compound  case  theory  remark  result
bare W(110)  ordered monolayer of the alkyne C14H26 (R-C≡CH → RCC* + ½ H2, R = dodecyl), 4.04 molecules per nm², 2 per cell  optB88-vdW on rev-vdW-DF2 geometries  this kind of calculation missed its lab check; such changes were mostly too negative; noisy by about 0.05 eV  ΔΦ -1.06 eV
clean copper (111) surface  ordered monolayer of the sulfonic acid C18H38O3S (R-SO3H → RSO3* + ½ H2, R = octadecyl), Γ = 5.21 molecules nm⁻², 2/cell  rev-vdW-DF2  this kind of calculation missed its lab check; such changes were mostly too negative  ΔΦ -0.56 eV
bare m-HfO₂(001) surface  ordered monolayer of the carboxylic acid C7H6O2 (R-COOH → RCOO* + H*, R = phenyl, H* on a surface anion), Γ = 2.53 molecules nm⁻², 2/cell  BEEF-vdW on rev-vdW-DF2 geometries  this kind of calculation missed its lab check; such changes were mostly too negative; includes a rearrangement of the surface  vacuum level shift ΔE_vac on coating, excluding band bending -1.96 eV
bare (0001)-oriented α-Al₂O₃ substrate  ordered monolayer of the carboxylic acid C12H24O2 (R-COOH → RCOO* + H*, R = undecyl, H* on a surface anion), Γ = 2.56 molecules nm⁻², 1/cell  BEEF-vdW on rev-vdW-DF2 geometries  this kind of calculation missed its lab check; such changes were mostly too negative  vacuum level shift ΔE_vac on coating, excluding band bending -0.37 eV
bare m-WO₃(001) surface  ordered monolayer of the phosphonic acid C12H27O3P (R-PO(OH)2 → RPO3H* + H*, R = dodecyl, H* on a surface anion), Γ = 1.84 molecules nm⁻², 1/cell  BEEF-vdW on rev-vdW-DF2 geometries  this kind of calculation missed its lab check; such changes were mostly too negative; protons moved, so the layer isn't quite the equation's product  vacuum level shift ΔE_vac on coating, excluding band bending -1.12 eV
bare anatase TiO₂(101) slab  ordered monolayer of the sulfonic acid C18H38O3S (R-SO3H → RSO3* + H*, R = octadecyl, H* on a surface anion), Γ = 3.45 molecules nm⁻², 2/cell  BEEF-vdW on rev-vdW-DF2 geometries  this kind of calculation missed its lab check; such changes were mostly too negative  vacuum level shift ΔE_vac on coating, excluding band bending -0.30 eV
clean molybdenum (110) surface  ordered monolayer of the alkyne C12H5F17 (R-C≡CH → RCC* + ½ H2, R = 1H,1H,2H,2H-perfluorodecyl), Γ = 2.86 molecules nm⁻², 1/cell  optB88-vdW on rev-vdW-DF2 geometries  this kind of calculation missed its lab check; such changes were mostly too negative; noisy by about 0.05 eV  ΔΦ 0.48 eV
bare Ru(0001)  ordered monolayer of the alkyne C8H6 (R-C≡CH → RCC* + ½ H2, R = phenyl), 4.54 molecules per nm², 2 per cell  r²SCAN+rVV10 on rev-vdW-DF2 geometries  this kind of calculation missed its lab check; such changes were mostly too negative  ΔΦ -1.26 eV